Relaxed structures from a DFT study of a single Al adatom at an A step (with a square microfacet), with Mg in every second site of its edge, of Al(111)

They can include metastable forms and reference structures, such as a clean host or a free molecule. Learned potentials proposed many of the starting structures, and made any amorphous part.

A clean slab (Al78Mg2), relaxed in r2SCAN+rVV10 with the first 40 atoms held:
80
Lattice="11.284 0 0 0 11.6313 0 0 0 24.7" pbc="T T F"
Al 0 1.368 2
Al 2.821 1.368 2
Al 5.642 1.368 2
Al 8.463 1.368 2
Al 1.411 10.605 2.484
Al 4.231 10.605 2.484
Al 7.053 10.605 2.484
Al 9.874 10.605 2.484
Al 0 8.21 2.968
Al 2.821 8.21 2.968
Al 5.642 8.21 2.968
Al 8.463 8.21 2.968
Al 1.411 5.816 3.451
Al 4.231 5.816 3.451
Al 7.053 5.816 3.451
Al 9.874 5.816 3.451
Al 0 3.421 3.935
Al 2.821 3.421 3.935
Al 5.642 3.421 3.935
Al 8.463 3.421 3.935
Al 1.411 1.026 4.419
Al 4.231 1.026 4.419
Al 7.053 1.026 4.419
Al 9.874 1.026 4.419
Al 0 10.263 4.903
Al 2.821 10.263 4.903
Al 5.642 10.263 4.903
Al 8.463 10.263 4.903
Al 1.411 7.868 5.387
Al 4.231 7.868 5.387
Al 7.053 7.868 5.387
Al 9.874 7.868 5.387
Al 0 5.473 5.87
Al 2.821 5.473 5.87
Al 5.642 5.473 5.87
Al 8.463 5.473 5.87
Al 1.411 3.079 6.354
Al 4.231 3.079 6.354
Al 7.053 3.079 6.354
Al 9.874 3.079 6.354
Al 0.006 0.685 6.868
Al 2.815 0.685 6.868
Al 5.648 0.685 6.868
Al 8.457 0.685 6.868
Al 1.411 9.935 7.315
Al 4.231 9.92 7.316
Al 7.053 9.935 7.315
Al 9.874 9.92 7.316
Al 0.001 7.532 7.792
Al 2.82 7.532 7.792
Al 5.643 7.532 7.792
Al 8.462 7.532 7.792
Al 1.411 5.132 8.262
Al 4.231 5.127 8.274
Al 7.053 5.132 8.262
Al 9.874 5.127 8.274
Al 2.825 2.74 8.782
Al 5.638 2.74 8.782
Al 8.467 2.74 8.782
Al 11.28 2.74 8.782
Al 4.231 0.305 9.316
Al 9.874 0.305 9.316
Al 1.411 0.34 9.429
Al 7.053 0.34 9.429
Al 0.004 9.578 9.772
Al 2.817 9.578 9.772
Al 5.646 9.578 9.772
Al 8.459 9.578 9.772
Al 1.411 7.208 10.222
Al 4.231 7.243 10.222
Al 7.053 7.208 10.222
Al 9.874 7.243 10.222
Al 2.834 4.864 10.681
Al 5.629 4.864 10.681
Al 8.476 4.864 10.681
Al 11.271 4.864 10.681
Al 1.411 2.562 11.199
Al 7.053 2.562 11.199
Mg 4.231 2.371 11.422
Mg 9.874 2.371 11.422

A clean slab (Al78Mg2), relaxed in PBEsol with the first 40 atoms held:
80
Lattice="11.3542 0 0 0 11.7036 0 0 0 24.8536" pbc="T T F"
Al 0 1.377 2.012
Al 2.839 1.377 2.012
Al 5.677 1.377 2.012
Al 8.516 1.377 2.012
Al 1.419 10.671 2.499
Al 4.258 10.671 2.499
Al 7.096 10.671 2.499
Al 9.935 10.671 2.499
Al 0 8.261 2.986
Al 2.839 8.261 2.986
Al 5.677 8.261 2.986
Al 8.516 8.261 2.986
Al 1.419 5.852 3.473
Al 4.258 5.852 3.473
Al 7.096 5.852 3.473
Al 9.935 5.852 3.473
Al 0 3.442 3.96
Al 2.839 3.442 3.96
Al 5.677 3.442 3.96
Al 8.516 3.442 3.96
Al 1.419 1.033 4.447
Al 4.258 1.033 4.447
Al 7.096 1.033 4.447
Al 9.935 1.033 4.447
Al 0 10.327 4.933
Al 2.839 10.327 4.933
Al 5.677 10.327 4.933
Al 8.516 10.327 4.933
Al 1.419 7.917 5.42
Al 4.258 7.917 5.42
Al 7.096 7.917 5.42
Al 9.935 7.917 5.42
Al 0 5.508 5.907
Al 2.839 5.508 5.907
Al 5.677 5.508 5.907
Al 8.516 5.508 5.907
Al 1.419 3.098 6.394
Al 4.258 3.098 6.394
Al 7.096 3.098 6.394
Al 9.935 3.098 6.394
Al 0.006 0.683 6.909
Al 2.832 0.683 6.909
Al 5.684 0.683 6.909
Al 8.509 0.683 6.909
Al 1.419 9.993 7.358
Al 4.258 9.979 7.359
Al 7.096 9.993 7.358
Al 9.935 9.979 7.359
Al 0.001 7.571 7.83
Al 2.837 7.571 7.83
Al 5.678 7.571 7.83
Al 8.514 7.571 7.83
Al 4.258 5.149 8.318
Al 9.935 5.149 8.318
Al 1.419 5.152 8.307
Al 7.096 5.152 8.307
Al 2.845 2.742 8.823
Al 5.671 2.742 8.823
Al 8.522 2.742 8.823
Al 11.348 2.742 8.823
Al 4.258 0.292 9.38
Al 9.935 0.292 9.38
Al 1.419 0.323 9.498
Al 7.096 0.323 9.498
Al 0.004 9.62 9.82
Al 2.835 9.62 9.82
Al 5.681 9.62 9.82
Al 8.512 9.62 9.82
Al 1.419 7.231 10.269
Al 7.096 7.231 10.269
Al 4.258 7.265 10.27
Al 9.935 7.265 10.27
Al 2.851 4.869 10.734
Al 5.665 4.869 10.734
Al 8.528 4.869 10.734
Al 11.342 4.869 10.734
Al 1.419 2.55 11.24
Al 7.096 2.55 11.24
Mg 4.258 2.354 11.479
Mg 9.935 2.354 11.479

A clean slab (Al78Mg2), relaxed in RPBE with the first 40 atoms held:
80
Lattice="11.4993 0 0 0 11.8532 0 0 0 25.1713" pbc="T T F"
Al 0 1.395 2.038
Al 2.875 1.395 2.038
Al 5.75 1.395 2.038
Al 8.625 1.395 2.038
Al 1.437 10.807 2.531
Al 4.312 10.807 2.531
Al 7.187 10.807 2.531
Al 10.062 10.807 2.531
Al 0 8.367 3.024
Al 2.875 8.367 3.024
Al 5.75 8.367 3.024
Al 8.625 8.367 3.024
Al 1.437 5.927 3.517
Al 4.312 5.927 3.517
Al 7.187 5.927 3.517
Al 10.062 5.927 3.517
Al 0 3.486 4.01
Al 2.875 3.486 4.01
Al 5.75 3.486 4.01
Al 8.625 3.486 4.01
Al 1.437 1.046 4.503
Al 4.312 1.046 4.503
Al 7.187 1.046 4.503
Al 10.062 1.046 4.503
Al 0 10.459 4.996
Al 2.875 10.459 4.996
Al 5.75 10.459 4.996
Al 8.625 10.459 4.996
Al 1.437 8.018 5.489
Al 4.312 8.018 5.489
Al 7.187 8.018 5.489
Al 10.062 8.018 5.489
Al 0 5.578 5.982
Al 2.875 5.578 5.982
Al 5.75 5.578 5.982
Al 8.625 5.578 5.982
Al 1.437 3.138 6.475
Al 4.312 3.138 6.475
Al 7.187 3.138 6.475
Al 10.062 3.138 6.475
Al 0.006 0.691 6.996
Al 2.868 0.691 6.996
Al 5.756 0.691 6.996
Al 8.618 0.691 6.996
Al 1.437 10.12 7.445
Al 4.312 10.106 7.446
Al 7.187 10.12 7.445
Al 10.062 10.106 7.446
Al 0.001 7.662 7.921
Al 2.874 7.662 7.921
Al 5.751 7.662 7.921
Al 8.623 7.662 7.921
Al 1.437 5.21 8.409
Al 4.312 5.206 8.421
Al 7.187 5.21 8.409
Al 10.062 5.206 8.421
Al 2.879 2.768 8.937
Al 5.745 2.768 8.937
Al 8.629 2.768 8.937
Al 11.495 2.768 8.937
Al 4.312 0.287 9.502
Al 10.062 0.287 9.502
Al 1.437 0.319 9.62
Al 7.187 0.319 9.62
Al 0.004 9.734 9.93
Al 2.871 9.734 9.93
Al 5.754 9.734 9.93
Al 8.62 9.734 9.93
Al 1.437 7.314 10.388
Al 7.187 7.314 10.388
Al 4.312 7.35 10.389
Al 10.062 7.35 10.389
Al 2.886 4.926 10.867
Al 5.738 4.926 10.867
Al 8.636 4.926 10.867
Al 11.488 4.926 10.867
Al 1.437 2.576 11.399
Al 7.187 2.576 11.399
Mg 4.312 2.383 11.632
Mg 10.062 2.383 11.632
